Pt$_{3}$Sn$_{5}$ (#87) by r2SCAN => mass per unit volume 11.16 g/cm3, energy relative to competing phases 170 meV atom⁻¹, cohesion energy 4.48 eV atom⁻¹, N(E$_{F}$) 0.45 per eV per atom
BrGe$_{5}$Y$_{3}$ (#59) by PBEsol => shear elastic modulus 46 GPa, Young's modulus E 113 GPa